Computed values

Calculations on Ba6AsTe2I3 (C2/m) with r²SCAN+rVV10 yield a ρλ along the worst axis of 40.6 ×10⁻¹⁶ Ω m².

With r2SCAN, we obtain for AuHfN (Pmmn, no. 59) a ρλ along the worst axis of 68.3 ×10⁻¹⁶ Ω m².

With r2SCAN, we obtain for Ni2SnGe (Pbcm) a ρλ along the worst axis of 13.3 ×10⁻¹⁶ Ω m².

Calculations on BiPd2Se3 (P-3m1) with r2SCAN yield a ρλ along the worst axis of 22.9 ×10⁻¹⁶ Ω m².

Calculations on La8Rh2C (C2/m, no. 12) with r2SCAN yield a ρλ along the worst axis of 47.8 ×10⁻¹⁶ Ω m² and a current spin polarisation P of 37 %.

Calculations on Ni12GaAs3 (P4/mmm, no. 123) with r2SCAN yield a ρλ along the worst axis of 29.6 ×10⁻¹⁶ Ω m².

Calculations on CaRu2GaC (Cmcm, no. 63) with r2SCAN yield a ρλ along the worst axis of 38.3 ×10⁻¹⁶ Ω m².

With r2SCAN, we obtain for YAu4Zn2 (I4/mmm, no. 139) a ρλ along the worst axis of 13.2 ×10⁻¹⁶ Ω m².

With r2SCAN, we obtain for Y3CoGa3Si2 (P-62m) a ρλ along the worst axis of 36.2 ×10⁻¹⁶ Ω m².

With r2SCAN, we obtain for Hf3GaCN (P-3m1, no. 164) a ρλ along the worst axis of 62.9 ×10⁻¹⁶ Ω m².

With r2SCAN, we obtain for Sc5Al3 (I4/mmm, no. 139) a ρλ along the worst axis of 49.6 ×10⁻¹⁶ Ω m².

Calculations on YIn2Sn (I-4m2) with r2SCAN yield a ρλ along the worst axis of 15.8 ×10⁻¹⁶ Ω m².

Calculations on MnFe2Pd9 (P4/mmm, no. 123) with r2SCAN yield a ρλ along the worst axis of 14.0 ×10⁻¹⁶ Ω m² and a current spin polarisation P of 46 %.

With r2SCAN, we obtain for Mg3ZrPt4 (Pmma, no. 51) a ρλ along the worst axis of 25.2 ×10⁻¹⁶ Ω m².

With r2SCAN, we obtain for Zr2Ni2Ge (P4/mbm, no. 127) a ρλ along the worst axis of 29.1 ×10⁻¹⁶ Ω m².

Calculations on Ti2PTe2 (R-3m, no. 166) with r²SCAN+rVV10 yield a ρλ along the worst axis of 88.8 ×10⁻¹⁶ Ω m².

Calculations on Mg6Zn2In (Immm, no. 71) with r2SCAN yield a ρλ along the worst axis of 15.5 ×10⁻¹⁶ Ω m².

With r2SCAN, we obtain for Ba3Zn2 (P4/mmm, no. 123) a ρλ along the worst axis of 60.7 ×10⁻¹⁶ Ω m² and a current spin polarisation P of -4 %.

With r2SCAN, we obtain for La5Au3Al17 (I4mm, no. 107) a ρλ along the worst axis of 65.6 ×10⁻¹⁶ Ω m².

Calculations on Ti8IrSn2 (Immm, no. 71) with r2SCAN yield a ρλ along the worst axis of 54.7 ×10⁻¹⁶ Ω m².

With r2SCAN, we obtain for Sc10Ga3Bi3 (P-62m) a ρλ along the worst axis of 49.0 ×10⁻¹⁶ Ω m² and a current spin polarisation P of 19 %.

With r2SCAN, we obtain for Ba6IrCu (R-3) a ρλ along the worst axis of 52.0 ×10⁻¹⁶ Ω m² and a current spin polarisation P of 0.0 %.

Calculations on Co2Rh2Pt (C2/m) with r2SCAN yield a ρλ along the worst axis of 11.1 ×10⁻¹⁶ Ω m² and a current spin polarisation P of -22 %.

With r2SCAN, we obtain for PdPt2B2 (Cc, no. 9) a ρλ along the worst axis of 21.7 ×10⁻¹⁶ Ω m².